Calculated properties

Br1 Cs2 H3 K2 [Pmmm] by vdW-DF3-opt2 (remark: doubtful: the cell and its end members may not have kept one structure) => energy relative to the composition-weighted average of Cs4H3Br and K4H3Br in their Pmmm forms 39.61 meV atom⁻¹
Cs3KH3Br [Pmmm] by PET-MAD-S 1.6 (machine-learned potential) (remark: doubtful: the cell and its end members may not have kept one structure) => energy relative to the composition-weighted average of Cs4H3Br and K4H3Br in their Pmmm forms 23.49 meV atom⁻¹